Simulation summary

monoclinic Sr2LuBiO6 (C2/m, monoclinic), Ca-on-Lu substitution, 1 in 4 by DFT-r2SCAN -> lattice parameter a 10.21 Å, unit cell dimension b 5.901 Å, cell parameter along the c axis 5.956 Å, avg. dopant–NN distance (6 neighbors) 2.263 Å, lattice volume change on a per-atom basis 0.639 %
monoclinic La2NiAgZn (P2_1/m, monoclinic), (001) face, 13.8 Å film by SG4 -> density of electronic states g(E) within roughly 0.2 eV on either side of the Fermi level 0.804 states/eV per atom
monoclinic LaZnC (C2/m, monoclinic) by r2SCAN+rVV10 -> density of electronic states g(E) within roughly 0.4 eV on either side of the Fermi level 0.658 states/eV per atom
monoclinic ZrCuAl2 (C2/m, monoclinic), Ta-on-Zr substitution (16-fold site), 1 in 9 by SevenNet-0 (machine-learned potential) -> substitutional energy 0.57 eV
rhombohedral Li2PdTeO6 (R3, rhombohedral), neutral native Pd interstitial, 40-atom cell, from the pure elements by DFT-r2SCAN -> E_f 3.37 eV
tetragonal Nb2Co2In (P4/mbm, tetragonal), (100) face, 10.5 Å film by DFT (LDA) -> density of electronic states g(E) within roughly 0.2 eV on either side of the Fermi level 0.939 states/eV per atom
monoclinic Mg3Cd3S4Te2 (Pm, monoclinic), neutral Te-site vacancy (site 1 of 2), 48-atom cell, from the pure elements by DFT-r2SCAN -> E_f 2.27 eV
Ga4AlN2P3 (R3m) by DFT (LDA) -> density of electronic states g(E) within roughly 0.2 eV on either side of the Fermi level 0.060 states/eV per atom